SrAg2S2 in P-3m1 by LDA → harmonic mean of the directional hole effective masses 0.283 m_0
MgHfFe4 in F-43m, #216, substitutional titanium on the hafnium site, 1 in 4 by optPBE-vdW (remark: doubtful) → electronic density of states near the Fermi level (within about 0.4 eV) 0.903 states/eV per atom, near-EF spin polarization -2.49 %, total spin moment per cell 23.53 μ_B, maximum spin magnetic moment on a single atom 1.676 μ_B
zinc telluride (ZnTe) in P6_422, #181, substitutional gallium on the zinc site, 1 in 12 by LDA (remark: doubtful) → total spin moment per cell 0.024 μ_B, maximum spin magnetic moment on a single atom 0.005 μ_B
Zr4Ni7PdSb4 in Cmc21, far pair by HSE06 (remark: doubtful: it includes the strain energy of another functional's geometry) → energy of the pair relative to the two isolated defects -0.045 eV
zirconium(IV) sulfide (ZrS2) in Fd-3m, #227, (001) surface plane, 5.1 Å film by r²SCAN+SOC → electron affinity 4.58 eV
TaFe2Pt in I-4m2, #119, (100) surface plane, 7.4 Å film by optB88-vdW → workfunction 4.33 eV
In2Ga3AsSb4 in Cm, #8, neutral antimony-on-gallium antisite defect (site 2 of 3), 30-atom cell, from the pure elements by MACE-MPA-0+D3(BJ) (machine-learned potential) → E_f 1.17 eV
Ca2RhF8 in C2/m, #12, (001) surface plane, 12.7 Å film by vdW-DF2 (remark: doubtful: it includes the strain energy of another functional's geometry) → E_surf 0.61 J/m^2
W2Co3CuNi2 in C2, #5 by LAK → electronic density of states near the Fermi level (within about 0.4 eV) 0.594 states/eV per atom
CaZrIr2 in P4/mmm, (110) surface, 6.8 Å film by r²SCAN+SOC → E_surf 1.68 J/m^2
InTe in C2/m, neutral In vacancy (site 1 of 3), 36-atom cell, In-rich by HSE06+D3(BJ) (remark: doubtful: it includes the strain energy of another functional's geometry) → E_f 2.92 eV
ScNiZn4 in Pmma, #51, substitutional tantalum on the scandium site, 1 in 4 by HSE06 → substitutional energy 1.80 eV
Si3C in P-3m1, #164, neutral carbon vacancy, 32-atom cell by r²SCAN → electronic density of states near the Fermi level (within about 0.4 eV) 0.150 states/eV per atom
MgTaPt2 in P4/mmm, #123, (110) surface plane, 10.1 Å film by r²SCAN → average nearest-neighbor distance ⟨dNN⟩ 2.747 angstrom, film thickness t from the outermost nuclear positions 8.910 angstrom, separation of the closest pair of atoms 2.696 angstrom
GaAl4P2As3 in I-4m2, #119 by r²SCAN+rVV10 → harmonic mean of the directional hole effective masses 0.276 m_0
Ti3W in Cmcm, (001) surface, 8.8 Å film by HSE12s → electronic density of states near the Fermi level (within about 0.2 eV) 0.789 states/eV per atom
Sc2CF2 in R-3m, #166 by vdW-DF2 (remark: doubtful: it includes the strain energy of another functional's geometry) → formation energy -2.76 eV/atom
TaCu3 in P4/mmm, #123, neutral copper vacancy (13-fold site), 32-atom cell by PBEsol → electronic density of states near the Fermi level (within about 0.4 eV) 0.607 states/eV per atom
RbLiTe in P4/nmm, #129 by r²SCAN → B0 19 GPa
GdCuO3 in Pnma, #62 by MACE-MPA-0 (machine-learned potential) (remark: without LO-TO splitting) → top zone-centre optical mode 579 1/cm
B1 scandium monosulfide, substitutional fluorine on the sulfur site, 1 in 16 by TM (remark: doubtful: it includes the strain energy of another functional's geometry) → substitutional energy -0.39 eV
Nb8CN3 in P-3m1, P substituting for N (site 2 of 2), 1 in 12 by MACE-MPA-0 (machine-learned potential) → substitutional energy 2.26 eV
K3Cl2I in P-3m1, (11-20) surface, 9.2 Å film by r²SCAN → E_surf 0.24 J/m^2
GeBi4Se7 in P-3m1 by mTASK → calculated largest spacing between adjacent energy levels near the Fermi level 1.272 eV, calculated ε(lowest unoccupied) − ε(highest occupied) 1.272 eV